formula & space group & case & theory & remark & result \\
\hline
Ta$_3$Co$_2$ & I4/mmm & - & EAM (force field) & without LO-TO splitting & highest optical phonon frequency at Γ 216 cm^-1 \\
LaPdCuGa & R3m & - & HSE06 & - & lowest zone-center optical phonon frequency (negative if imaginary) 54.27 cm^-1 \\
Mn$_4$AgC$_2$As & P$\bar{6}$m2 & - & r²SCAN & - & C33 154.6 GPa; C44 57.68 GPa; largest local spin magnetic moment μ$_{spin}$ 2.692 μ_B; VRH Poisson's ratio 0.278; longitudinal wave speed c$_L$ in a polycrystal 5.287 km/s; transverse sound velocity v$_t$ of the polycrystalline aggregate 2.933 km/s \\
eta-AuSn4 & Ccce & +3% shear strain between [010] and [001] & MACE-MPA-0 (machine-learned potential) & - & E$_{strain}$ -0.271 meV/atom; stress in shear -0.078 GPa \\